1. orthorhombic SrCO3 [Ama2], (110) face, 8.0 Å thick film: r2SCAN specific surface energy 0.48 J m⁻²
2. tetragonal AuCuCs2Cl6 [I4/mmm], (100) face, 7.1 Å thick film: MACE-MPA-0 (machine-learned potential) specific surface energy 0.10 J m⁻²
3. Mg6Ag2Ga [P-3m1], neutral Ag vacancy, 36-atom cell: r2SCAN average nearest-neighbor outward relaxation at the defect site -0.020 Å, displacement d_max of the most displaced host atom 0.305 Å
4. orthorhombic Ge2TiSiO8 [Pmmm]: HSE06 average volume per atom 9.2 A^3/atom
5. tetragonal Pt8Ge [I4/mmm], (001) face, 4.0 Å thick film: r2SCAN average nearest-neighbor distance ⟨dNN⟩ 2.689 Å, geometric slab thickness excluding atomic radii 2.143 Å, shortest interatomic distance d_min 2.677 Å
6. monoclinic GaMgAs [C2], (100) face, 11.1 Å thick film: MACE-MPA-0 (machine-learned potential) (remark: doubtful) specific surface energy 0.41 J m⁻²
7. tetragonal GaPd14V [P4/mmm], neutral Pd vacancy (site 1 of 5), supercell of 32 atoms: r2SCAN average nearest-neighbor outward relaxation at the defect site -0.029 Å, displacement d_max of the most displaced host atom 0.040 Å
8. hexagonal GaCu3Au3 [P6_3/m]: PBEsol D(E) averaged from about 0.4 eV below to about 0.4 eV above EF 0.290 states/eV per atom
9. orthorhombic Ni3PtCo2Fe2 [Pmm2], neutral Ni antisite on the Co site (next to 2 Co, 4 Fe, 4 Ni and 2 Pt), 32-atom simulation cell, with respect to the elemental phases: optPBE-vdW (remark: doubtful: it includes the strain energy of another functional's geometry) defect formation enthalpy ΔHf -0.03 eV
10. half-Heusler AlLiSi: r2SCAN+SOC calculated width of the largest electronic gap close to EF 0.302 eV, calculated ε(lowest unoccupied) − ε(highest occupied) 0.302 eV
11. tetragonal HgBeS2 [I-42d], (110) face, 3.8 Å thick film: HSE06 average nearest-neighbor distance ⟨dNN⟩ 2.122 Å, geometric slab thickness excluding atomic radii 2.722 Å, shortest interatomic distance d_min 2.006 Å
12. B2 AlPd, vanadium dopant on an Al site, sublattice concentration 1/16: MACE-MPA-0 (machine-learned potential) substitution energy 1.73 eV